DFT results

1. junction between Al$_{0.375}$Ga$_{0.625}$As$_{0.125}$Sb$_{0.875}$ and In$_{0.375}$Al$_{0.5}$Ga$_{0.125}$As$_{0.5625}$Sb$_{0.4375}$ (substrate: GaSb(001)): HSE06 + SOC CBO (In$_{0.375}$Al$_{0.5}$Ga$_{0.125}$As$_{0.5625}$Sb$_{0.4375}$ − Al$_{0.375}$Ga$_{0.625}$As$_{0.125}$Sb$_{0.875}$) -0.318 eV, VBO (Al$_{0.375}$Ga$_{0.625}$As$_{0.125}$Sb$_{0.875}$ − In$_{0.375}$Al$_{0.5}$Ga$_{0.125}$As$_{0.5625}$Sb$_{0.4375}$) 0.272 eV, calculated energy gap of Al$_{0.375}$Ga$_{0.625}$As$_{0.125}$Sb$_{0.875}$ 0.992 eV, calculated energy gap of In$_{0.375}$Al$_{0.5}$Ga$_{0.125}$As$_{0.5625}$Sb$_{0.4375}$ 0.945 eV
2. junction between InSb$_{0.375}$As$_{0.625}$ and In$_{0.0625}$Al$_{0.25}$Ga$_{0.6875}$Sb (substrate: GaSb(001)): HSE06 + SOC (remark: a layer has next to no gap) CBO (In0.0625Al0.25Ga0.6875Sb − InSb0.375As0.625) 0.922 eV, VBO (InSb0.375As0.625 − In0.0625Al0.25Ga0.6875Sb) -0.100 eV, calculated energy gap of InSb0.375As0.625 0.022 eV, calculated energy gap of In$_{0.0625}$Al$_{0.25}$Ga$_{0.6875}$Sb 0.844 eV
3. junction between GaSb$_{0.75}$As$_{0.25}$ and In$_{0.875}$Al$_{0.125}$As$_{0.875}$P$_{0.125}$ (substrate: InAs$_{0.625}$P$_{0.375}$(001)): HSE06 + SOC CBO (In0.875Al0.125As0.875P0.125 − GaSb0.75As0.25) -0.449 eV, VBO (GaSb0.75As0.25 − In0.875Al0.125As0.875P0.125) 0.593 eV, calculated energy gap of GaSb0.75As0.25 0.539 eV, calculated energy gap of In$_{0.875}$Al$_{0.125}$As$_{0.875}$P$_{0.125}$ 0.683 eV
4. junction between AlSb$_{0.375}$As$_{0.625}$ and Ga$_{0.625}$In$_{0.375}$As (substrate: InP(110)): HSE06 + SOC CBO (Ga0.625In0.375As − AlSb0.375As0.625) -0.867 eV, VBO (AlSb0.375As0.625 − Ga0.625In0.375As) -0.126 eV, calculated energy gap of AlSb0.375As0.625 1.568 eV, calculated energy gap of Ga0.625In0.375As 0.575 eV
5. junction between PbTi$_{0.75}$Sn$_{0.25}$O$_{3}$ and PbTiO$_{3}$ (substrate: PbTiO$_{3}$(001)): a dielectric-dependent hybrid + SOC (remark: this method failed a lab check: barrier for electrons) CBO (PbTiO3 − PbTi0.75Sn0.25O3) 0.045 eV
6. junction between CaSnO3 and CaGe0.25Hf0.75O3 (substrate: CaGe0.25Hf0.75O3(001)): a dielectric-dependent hybrid + SOC (remark: this method failed a lab check: barrier for electrons) CBO (CaGe0.25Hf0.75O3 − CaSnO3) 1.828 eV
7. junction between LaGa0.25Al0.75O3 and PbTiO3 (substrate: LaGa0.25Al0.75O3(001)): a dielectric-dependent hybrid + SOC (remark: this method failed a lab check: barrier for electrons) CBO (PbTiO3 − LaGa0.25Al0.75O3) -2.242 eV
8. β-Al0.25Ga1.75O3/β-Al1.25Ga0.75O3 on β-Al0.75In0.25GaO3(010): a dielectric-dependent hybrid + SOC CBO (β-Al$_{1.25}$Ga$_{0.75}$O$_{3}$ − β-Al$_{0.25}$Ga$_{1.75}$O$_{3}$) 1.023 eV, calculated energy gap of β-Al$_{0.25}$Ga$_{1.75}$O$_{3}$ 5.261 eV, calculated energy gap of β-Al$_{1.25}$Ga$_{0.75}$O$_{3}$ 6.400 eV
9. junction between In$_{0.875}$Ga$_{0.125}$As$_{0.5625}$P$_{0.4375}$ and InP (substrate: InP(001)): HSE06 + SOC CBO (InP − In$_{0.875}$Ga$_{0.125}$As$_{0.5625}$P$_{0.4375}$) 0.253 eV, VBO (In$_{0.875}$Ga$_{0.125}$As$_{0.5625}$P$_{0.4375}$ − InP) 0.323 eV, calculated energy gap of In$_{0.875}$Ga$_{0.125}$As$_{0.5625}$P$_{0.4375}$ 0.808 eV, calculated energy gap of InP 1.384 eV
10. junction between Ga$_{0.0625}$In$_{0.9375}$P and Ga$_{0.1875}$In$_{0.8125}$P (substrate: InP(110)): HSE06 + SOC CBO (Ga0.1875In0.8125P − Ga0.0625In0.9375P) -0.002 eV, VBO (Ga0.0625In0.9375P − Ga0.1875In0.8125P) -0.039 eV, calculated energy gap of Ga0.0625In0.9375P 1.351 eV, calculated energy gap of Ga0.1875In0.8125P 1.310 eV
11. junction between SrTiO$_{3}$ and Ag$_{0.5}$K$_{0.5}$NbO$_{3}$ (substrate: SrTiO$_{3}$(001)): a dielectric-dependent hybrid + SOC (remark: this method failed a lab check: barrier for electrons) CBO (Ag0.5K0.5NbO3 − SrTiO3) -0.602 eV
12. junction between MgSe and Zn$_{0.6875}$Cd$_{0.3125}$S$_{0.25}$Te$_{0.75}$ (substrate: MgSe(110)): HSE06 + SOC CBO (Zn$_{0.6875}$Cd$_{0.3125}$S$_{0.25}$Te$_{0.75}$ − MgSe) -0.316 eV, VBO (MgSe − Zn$_{0.6875}$Cd$_{0.3125}$S$_{0.25}$Te$_{0.75}$) -1.715 eV, calculated energy gap of MgSe 3.523 eV, calculated energy gap of Zn$_{0.6875}$Cd$_{0.3125}$S$_{0.25}$Te$_{0.75}$ 1.492 eV
13. PbHfO3/Ca0.5Pb0.5Zr0.75Hf0.25O3 on PrScO3(001): a dielectric-dependent hybrid + SOC (remark: this method failed a lab check: barrier for electrons) CBO (Ca$_{0.5}$Pb$_{0.5}$Zr$_{0.75}$Hf$_{0.25}$O$_{3}$ − PbHfO$_{3}$) 1.222 eV
14. junction between KNbO$_{3}$ and Pb$_{0.5}$Sr$_{0.5}$HfO$_{3}$ (substrate: KTaO$_{3}$(001)): a dielectric-dependent hybrid + SOC (remark: this method failed a lab check: barrier for electrons) CBO (Pb0.5Sr0.5HfO3 − KNbO3) 1.751 eV
15. junction between Ge and Si (substrate: Si$_{0.5}$Ge$_{0.5}$(001)): HSE06 + SOC CBO (Si − Ge) -0.674 eV, VBO (Ge − Si) 0.785 eV, calculated energy gap of Ge 0.681 eV, calculated energy gap of Si 0.793 eV; vs experimental value: the interface of Ge with Si: conduction band offset 0.16 eV (Si's edge is the higher, average over several interfaces, amorphous or crystalline overlayers, photoemission); the interface of Si with Ge: valence band offset 0.4 eV (Ge's edge is the higher, (111) face, approximate; Ge vacuum-deposited on cleaved Si(111) 2x1, photoemission yield spectroscopy)
16. junction between Ga$_{0.375}$In$_{0.625}$P and Ga$_{0.875}$In$_{0.125}$As (substrate: GaAs(001)): HSE06 + SOC CBO (Ga0.875In0.125As − Ga0.375In0.625P) -0.187 eV, VBO (Ga0.375In0.625P − Ga0.875In0.125As) -0.468 eV, calculated energy gap of Ga0.375In0.625P 1.745 eV, calculated energy gap of Ga0.875In0.125As 1.089 eV